First-principles data

Calculations on the recoil ejection of SiH3 from the surface of Si(111), with one H on each top Si atom, then modified (added H: 6.9 per nm²) (3.853 eV center-of-mass recoil of SiH3 along the outward normal, with its Si atom 0.68 Å below the highest atom and 1 Si-Si bond to the substrate, cell area 1.15 nm², T = 0 K, one trajectory) with r²SCAN molecular dynamics yield a maximum magnitude of the restoring force acting on the outgoing SiH3 of 2.04 eV/Å, a Δz of SiH3 at F_max of 0.66 Å, an ejection angle from the surface normal as the SiH3 clears the surface of 12 degrees, a translational kinetic energy of SiH3 parallel to the surface at the moment of escape of 0.01 eV, a rovibrational kinetic energy of SiH3 as it clears the surface of 0.00 eV and a slab kinetic energy as SiH3 clears the surface of 0.31 eV.